Simulation summary

| Formula | Space group | Case | Theory | Result | measured |
|---|---|---|---|---|---|
| K4Li2AsP | Amm2 | - | GGA-PBE | lattice parameter a 5.938 Å; unit cell dimension b 10.03 Å; c 8.009 Å; density ρ 1.923 g/cc; average nearest-neighbor distance 2.898 Å; shortest center-to-vertex distance in the Li coordination polyhedron 2.397 Å | - |
| beta-PbCsI$_{3}$ | - | (001) plane strained biaxially by -3% | GGA-PBEsol | lattice parameter a 8.333 Å; c 6.455 Å; density ρ 5.341 g/cc; average nearest-neighbor distance 3.261 Å; shortest center-to-vertex distance in the Pb coordination polyhedron 3.092 Å; longest Pb bond length in the first coordination shell 3.228 Å | unstrained PbCsI3 (β, tetragonal perovskite, P4/mbm): a = 8.827, c = 6.299 Å (high-temperature phase) |
| Mo3P | I-42m | -3.6% biaxial strain in the (001) plane | r²SCAN | lattice parameter a 9.452 Å; c 5.003 Å; density ρ 9.476 g/cc; average nearest-neighbor distance 2.411 Å; shortest center-to-vertex distance in the P coordination polyhedron 2.383 Å; longest P bond length in the first coordination shell 2.572 Å | unstrained Mo3P (tetragonal, I-42m): density 9.14 g/cm³; unstrained Mo3P (α-V3S type, I-42m): a = 9.794, c = 4.827 Å |
| Sn2CO2 | I-4m2 | - | PBE+D3(BJ) | lattice parameter a 3.498 Å; c 11.83 Å; density ρ 6.456 g/cc; average nearest-neighbor distance 2.042 Å | - |
| Ti$_{2}$SrBaO$_{6}$ | P4mm | (001) plane strained biaxially by +1.5% | GGA-PBEsol | lattice parameter a 3.988 Å; c 7.830 Å; density ρ 5.556 g/cc; average nearest-neighbor distance 2.102 Å; shortest center-to-vertex distance in the Sr coordination polyhedron 2.714 Å; longest Sr bond length in the first coordination shell 2.820 Å | - |
| ZrSnS3Se | P3m1 | +0.75% biaxial strain in the (0001) plane | r2SCAN+D3(BJ) | lattice parameter a 3.723 Å; c 11.96 Å; density ρ 4.454 g/cc; average nearest-neighbor distance 2.595 Å; shortest center-to-vertex distance in the Sn coordination polyhedron 2.586 Å; longest Sn bond length in the first coordination shell 2.587 Å | - |
| Zn$_{7}$HgS$_{6}$Te$_{2}$ | P3m1 | - | GGA-PBEsol | lattice parameter a 3.955 Å; c 26.07 Å; density ρ 5.200 g/cc; average nearest-neighbor distance 2.368 Å | - |
| SnNi$_{2}$Hf$_{2}$ | P4/mbm | uniaxial strain ε = +1% along [001] | GGA-PBE | lattice parameter a 7.057 Å; c 3.422 Å; density ρ 11.56 g/cc; average nearest-neighbor distance 2.639 Å; shortest center-to-vertex distance in the Ni coordination polyhedron 2.513 Å; longest Ni bond length in the first coordination shell 2.786 Å | - |
| PbSi$_{5}$ | P3m1 | uniaxial strain ε = -1.2% along [0001] | GGA-PBEsol | lattice parameter a 4.000 Å; c 9.769 Å; density ρ 4.264 g/cc; average nearest-neighbor distance 2.384 Å; shortest center-to-vertex distance in the Si coordination polyhedron 2.324 Å; longest Si bond length in the first coordination shell 2.630 Å | - |
| TiSi2C3 | P3m1 | -1.5% biaxial strain in the (0001) plane | GGA-PBEsol | lattice parameter a 3.101 Å; c 15.75 Å; density ρ 3.548 g/cc; average nearest-neighbor distance 1.898 Å; shortest center-to-vertex distance in the C coordination polyhedron 1.864 Å; longest C bond length in the first coordination shell 2.072 Å | - |
| GeSiCSn | Pmm2 | at a pressure of 5 GPa | GGA-PBEsol | lattice parameter a 3.102 Å; unit cell dimension b 4.000 Å; c 5.493 Å; density ρ 5.638 g/cc; average nearest-neighbor distance 2.077 Å; shortest center-to-vertex distance in the C coordination polyhedron 1.858 Å | - |
| Ge2BiGaTe5 | P3m1 | +3% uniaxial strain along [1-100] | r2SCAN+rVV10 | lattice parameter a 4.240 Å; c 17.45 Å; density ρ 6.644 g/cc | - |